[HSE06] complex of one oxygen vacancy and 2 hydrogen atoms near the m-HfO2(001)/a-SiO2 interface, 1.5 Å from interface 1 in m-HfO2 (remark: one site in one model; a lower state of another sort isn't counted; not checked against measurements): binding energy (positive if bound) relative to 2 free H atoms (charge +2 before and after) = 6.12 eV, binding energy (positive if bound) relative to 2 free H atoms (Fermi level at mid-gap of monoclinic HfO2) = 6.12 eV